Simulation summary

r2SCAN with spin-orbit coupling, by independent particles and with the shift to HSE06's gap predicts that Sr3SnTe4 (#139) (gap: HSE06, wavelength: 589, thickness: 500) (remark: rough) has an absorption coefficient α at λ = 589 nm (SOC included) of 60.77 per μm.